DFT results

When LiMgCuSn [F-43m] is calculated with revTPSS, the volume is 16.2 Å³/atom.
When Ta5Fe [P4/mmm] (biaxially strained by +2.4% in the (100) plane, cell otherwise fixed) is calculated with PET-OMat-S (machine-learned potential), the energy relative to the unstrained cell is 24.34 meV/atom and the mean in-plane stress, positive in tension is 9.221 GPa.
When Cd3ZnS3Te [P3m1] (biaxially strained by +3% in the (0001) plane, cell otherwise fixed) is calculated with DFT-PBEsol, the lowest optical phonon at the zone centre (negative if imaginary) is 27.92 cm⁻¹.
We ran AM05 on double perovskite Ba2ScTaO6 [Fm-3m] and found that its mean electronic relative permittivity is 4.999, its long-wavelength refractive index (mean over directions) is 2.236 and its birefringence (extraordinary less ordinary index) is 0.000.
We ran AM05 on VGaO3 [R-3] and found that its density of states within about 0.2 eV of the Fermi level is 0.623 states/eV per atom, its spin polarisation near the Fermi level is 99.99 % and its largest spin moment on one atom is 1.792 μB.
When ZrWMo2 [Fm-3m] is calculated with DFT-PBEsol, the density of states within about 0.2 eV of the Fermi level is 0.746 states/eV per atom, the mean Fermi velocity is 6.536 10⁵ m/s, the shear modulus (Hill average) is 82.04 GPa, the Young's modulus (Hill average) is 220.2 GPa, the elastic constant C11 is 389.9 GPa and the elastic constant C12 is 152.8 GPa.
We ran DFT-PBEsol on PtRhIn2 [P4/mmm] (remark: doubtful) and found that its mean Fermi velocity is 6.648 10⁵ m/s.
We ran DFT (LDA) on NbPd5Zn [P4/mmm] and found that its volume is 15.0 Å³/atom.
When Au2CdI4 [P-42m] is calculated with DFT-r2SCAN, the hole mass (harmonic mean over directions) is 0.479 m_e.
When Lu2CCl2 [R-3m] (at 3 GPa) is calculated with HSE06+D3(BJ), the lowest optical phonon at the zone centre (negative if imaginary) is 99.58 cm⁻¹.
We ran DFT-r2SCAN on Ca2LaAlN [P4/mmm] (in the Ca2LaInN lattice) and found that its density of states within about 0.2 eV of the Fermi level is 0.890 states/eV per atom, its Drude plasma energy (mean over directions) is 2.955 eV, its Drude plasma energy (in the basal plane) is 2.830 eV, its Drude plasma energy (along c) is 3.190 eV, its resistivity times mean free path, ρλ (mean over directions) is 19.24 10⁻¹⁶ Ω m² and its resistivity times mean free path, ρλ (in the basal plane) is 23.74 10⁻¹⁶ Ω m².
When Ba2MgS2Br2 [I4/mmm] (under biaxial strain of +2% in the (100) plane) is calculated with DFT-r2SCAN (remark: without LO-TO splitting), the highest zone-center phonon frequency is 390 cm-1.
We ran DFT-PBEsol on CuScO2 [C2/m] and found that its highest zone-centre vibration of the computed cell is 692.3 cm⁻¹.
We ran DFT-HSE06 on HfSeH2 [R3m] (in the HfSH2 lattice) and found that its theoretical smallest direct gap is 1.243 eV.
We ran DFT-PBEsol on CaZnW2O8 [I-4] and found that its static dielectric constant is 34.1.
We ran DFT-HSE06 on Zr2PdN [P63/mmc] and found that its theoretical band gap is 0.00 eV.